DFT results

AlN(0001) with three F for every four top Al atoms, after adsorption of 6.0 HF per nm², surface unit cell of 1.00 nm² / r²SCAN+rVV10 (remark: a rebuilt layer, which a real surface needn't reach; from a provisional projection; the polar slab has an unscreened field) / ⟨ICOHP⟩ of intact N–Al back bonds before modification (lifted surface N bearing 3 added H) -5.81 eV / ICOHP_avg of retained N–Al back bonds following the modification step (lifted surface N coordinated by 3 introduced H) -4.58 eV